First-principles data

CFO(ads) → CO(ads) + F(ads) on the Ir(100) surface; optB88-vdW//rev-vdW-DF2 (remark: the same calculation in rev-vdW-DF2 missed its lab check); reaction barrier measured from the adsorbed reactant 0.38 eV
transfer of the cyclo-C(CHCH₃)CHCHCHCH ligand from the Rh adatom of Rh(cyclo-C(CHCH₃)CHCHCHCH)* to the Rh(100) surface; RPBE//rev-vdW-DF2 (remark: an adsorbate's ring lies on the surface, and has nearly left its metal; DFT didn't follow the whole path); reaction barrier measured from the adsorbed reactant 0.74 eV
surface reaction MoO₂Br₂_ads → MoO₂Br_ads + Br_ads on Mo(110) with 14.3 × 10¹⁴ cm⁻² of preadsorbed Zn, lateral cell area: 1.12 nm²; r2SCAN+rVV10//rev-vdW-DF2 (remark: the same calculation in rev-vdW-DF2 missed its lab check on clean surfaces' barriers); reaction barrier measured from the adsorbed reactant 0.01 eV; Ea,app (from the gas-phase reactant) -1.81 eV; transition-state destabilisation relative to the clean surface, both energies referenced to the gas (positive = less stable) 3.94 eV
CNH* → NH* + C* on Al/Ru-terminated RuAl(110); optB88-vdW//rev-vdW-DF2 (remark: the same calculation in rev-vdW-DF2 missed its lab check); reaction barrier measured from the adsorbed reactant 0.97 eV
the reaction Ru(C6H6)(chd)* → Ru(cyclo[CCHCHCHCHCH])(chd)* + H* on Ru(10-15) precovered with 11.8 H per nm², 1.69 nm² cell, chd: 1,3-cyclohexadiene; optB88-vdW//rev-vdW-DF2 (remark: the same calculation in rev-vdW-DF2 missed its lab check on clean surfaces' barriers; an adsorbate's ring lies on the surface, and has nearly left its metal); reaction barrier measured from the adsorbed reactant 0.90 eV